Computed values

Calculations on the etch step H(g) → H (on its neighbour Ge), with none of the surface's bonds parted (the first reaction of H• near the Ge-Ge back bond of (*Ge)3GeCl) on mono-Cl-terminated Ge(111), one Cl per top-layer Ge (1.25 nm² cell) with r²SCAN+rVV10 (remark: the saddle may be that of another motion) yield a germanium-hydrogen distance in the transition-state geometry, for the bond that forms of 3.38 angstrom and a lower bound on the imaginary-mode wavenumber of the transition state of 242 cm⁻¹.
With r²SCAN+rVV10, we obtain for the reaction GeH3(g) + H* → GeH4(g) (abstraction by a radical) at a surface Si atom on H/Si(001)-(2×1) surface (2.36 nm² cell) a saddle-point distance R(Ge···H) of the bond formed in the reaction of 2.09 angstrom and a TS bond length of the scissile Si-H bond of 1.58 angstrom.